Calculated properties

According to diffusion Monte Carlo on cohesion (with LDA's fixed nodes, against r²SCAN), tetragonal SrCaS2 in I41/amd has a diffusion Monte Carlo correction to the cohesive energy of -0.09 eV per atom.

According to diffusion Monte Carlo on cohesion (with LDA's fixed nodes, against r²SCAN), zinc-blende beryllium sulfide has a diffusion Monte Carlo correction to the cohesive energy of -0.18 eV per atom.

According to diffusion Monte Carlo on cohesion (with LDA's fixed nodes, against r²SCAN+rVV10), monoclinic BeB10CAs2 in Cm has a diffusion Monte Carlo correction to the cohesive energy of -0.24 eV per atom.

At the diffusion Monte Carlo on cohesion (with LDA's fixed nodes, against r²SCAN) level, tetragonal Cs8TeSe3 in I4/mmm shows a diffusion Monte Carlo correction to the cohesive energy of 0.13 eV per atom.

At the diffusion Monte Carlo on cohesion (with LDA's fixed nodes, against r²SCAN+rVV10) level, anti-Ruddlesden–Popper Ca4As2O shows a diffusion Monte Carlo correction to the cohesive energy of -0.33 eV per atom.

At the diffusion Monte Carlo on cohesion (with LDA's fixed nodes, against r²SCAN) level, triclinic Y2Zr5O13 in P1 shows a diffusion Monte Carlo correction to the cohesive energy of 0.10 eV per atom.

According to diffusion Monte Carlo on cohesion (with LDA's fixed nodes, against r²SCAN+rVV10), Sb2B9N9 in P321 has a diffusion Monte Carlo correction to the cohesive energy of -0.13 eV per atom.

According to diffusion Monte Carlo on cohesion (with LDA's fixed nodes, against r²SCAN), rhombohedral YSc(BO3)2 in R-3 has a diffusion Monte Carlo correction to the cohesive energy of -0.02 eV per atom.

At the diffusion Monte Carlo on cohesion (with LDA's fixed nodes, against r²SCAN+rVV10) level, monoclinic Ca3Al2As4 in C2/c shows a diffusion Monte Carlo correction to the cohesive energy of -0.32 eV per atom.

According to diffusion Monte Carlo on cohesion (with LDA's fixed nodes, against r²SCAN+rVV10), beta-tellurium dioxide in Pbca has a diffusion Monte Carlo correction to the cohesive energy of -0.37 eV per atom.

At the diffusion Monte Carlo on cohesion (with LDA's fixed nodes, against r²SCAN) level, Cs3SI in Pnma shows a diffusion Monte Carlo correction to the cohesive energy of 0.11 eV per atom.

At the diffusion Monte Carlo on cohesion (with LDA's fixed nodes, against r²SCAN+rVV10) level, tetragonal phosphorus pentabromide (PBr5) in P4/nmm shows a diffusion Monte Carlo correction to the cohesive energy of -0.15 eV per atom.

At the diffusion Monte Carlo on cohesion (with LDA's fixed nodes, against r²SCAN) level, monoclinic Sb2O3F4 in C2/c shows a diffusion Monte Carlo correction to the cohesive energy of 0.08 eV per atom.

According to diffusion Monte Carlo on cohesion (with LDA's fixed nodes, against r²SCAN), rhombohedral Ba6SrI14 in R-3 has a diffusion Monte Carlo correction to the cohesive energy of 0.09 eV per atom.

According to diffusion Monte Carlo on cohesion (with LDA's fixed nodes, against r²SCAN), rhombohedral MgSc2ZrO6 in R3 has a diffusion Monte Carlo correction to the cohesive energy of -0.04 eV per atom.

At the diffusion Monte Carlo on cohesion (with LDA's fixed nodes, against r²SCAN) level, orthorhombic MgAl2SiC3 in Pnma shows a diffusion Monte Carlo correction to the cohesive energy of -0.07 eV per atom.